compound, symmetry, system, functional, result
Y2Rh3Al, R-3m, -, DFT (PBEsol), electronic density of states near the Fermi level (within about 0.2 eV) 0.454 states/eV per atom; Hill shear modulus 52.73 GPa; Hill-averaged Young's modulus 140.8 GPa; C11 242.6 GPa; C12 74.47 GPa; C13 100.3 GPa
tetragonal Co₂ZrGe₂, I4/mmm, (110)-plane biaxial strain: -0.8%, optB88-vdW, electronic density of states near the Fermi level (within about 0.2 eV) 0.651 states/eV per atom